Q: What does r2SCAN meta-GGA give for interstitial H at the Σ3 (111)[1-10] symmetric tilt grain boundary in diamond-cubic Si (charge 0, one solute atom per 1.16 nm²) (remark: not checked against measurements)?
A: The impurity segregation energy at the preferred site with respect to an interstitial position in bulk Si (negative = exothermic) is -0.04 eV.